Simulation summary

GGA-PBEsol predicts that H on O's site in a stack of monoclinic HfO2(010) between Pt(111) electrodes (1.7 Å from the electrode's outer plane at interface 1, at a site bonded to 2 Hf + 1 Pt, 9.4×10¹³ per cm²) (remark: one site in one model; not checked against measurements) has a formation energy with E_F at the electrode Fermi level, relative to H2 and O2 molecules of 2.17 eV. r2SCAN+rVV10 gives AlEt3 adsorbed on bare Ir(111) (coverage 0.98 per nm², intact) (remark: partly dissociated, with a bond stretched by over 18%) a slab deformation energy of 0.59 eV, an energy cost of distorting the adsorbate from its free geometry to its adsorbed geometry of 3.85 eV, a ΔE_int of the deformed adsorbate and slab of -7.82 eV and an E_c^nl contribution to E_ads of -0.93 eV. CCSD(T)//ωB97X-D3(BJ) predicts that the gas-phase ion-pair formation e⁻ + ZnEtF → ZnEt⁺ + F⁻ + e⁻ (remark: not checked against measurements) has a thermochemical threshold at 0 K of 9.20 eV. PBE0-D3(BJ)//ωB97X-D3(BJ) gives the gas-phase dissociative ionization e⁻ + InMe(NMe2)2 → InMe(NMe2) + NMe2⁺ + 2 e⁻ (remark: not checked against measurements; a ground state's spin is unsure; the ion is taken intact, though it has a lower isomer) a thermochemical threshold at 0 K of 11.00 eV. RPBE//rev-vdW-DF2 predicts that MoOI3(ads) on Mo3Si(110) with Si termination (remark: the same calculation in rev-vdW-DF2 missed its lab check on binding energies) has a harmonic ΔG_ads at 200 °C, 10 Pa of -0.36 eV, a harmonic ΔG_ads at 300 °C, 10 Pa of -0.04 eV and a harmonic ΔG_ads at 400 °C, 10 Pa of 0.27 eV. DFT-LDA predicts that polar orthorhombic (Pca21) ZrO2 with La on 6.25% of the cation sites and compensating vacancies on 1.56% of the O sites ((001) film at +1% biaxial strain, one quasi-random Zr30La2O63 cell, single domain, axis 1 the long one and 3 along the polarization as counted from fluorite) (remark: not checked against measurements) has a d33,f (clamped film, out-of-plane) of -6.16 pm/V. r2SCAN on r2SCAN+rVV10 geometries predicts that a surface Co atom (bonded to 9 Co, and to F and Mo of the adsorbate; level with the adsorbate-free surface's top heavy atom) beside reacted MoF6 (split into F5Mo (on Co) and F (on Co)) on pristine Co(0001) (coverage 1.19 per nm²) (remark: other products may be lower) has a ground-state QTAIM charge of Co of 0.08 e, a Bader charge on core-ionised Co, counting the hole's positive charge of -0.04 e, a site-resolved Co spin moment in the electronic ground state of 1.76 μ_B and a local spin moment m_s(Co) with the core hole present of 0.28 μ_B. r2SCAN on r2SCAN+rVV10 geometries predicts that a free-standing (101) slab of polar orthorhombic (Pca21) HfO2 with 4 cation layers (polar axis c, bare) (remark: not checked against measurements) has a bulk energy of the parent phase with respect to monoclinic P21/c bulk of 61.7 meV per cation and a vacuum-level shift on going from the negatively to the positively polarised face of -1.14 eV.